isolated Cl adatom on Ir(100) by r²SCAN+rVV10 => d(ad–Ir), shortest, most stable site 2.37 angstrom, height above the topmost atom of the clean surface at the most stable adsorption site 1.96 angstrom, Bader charge at the preferred adsorption site -0.37 e, Hirshfeld spin moment (absolute value) of the adsorbed atom at its global-minimum adsorption site 0.00 μ_B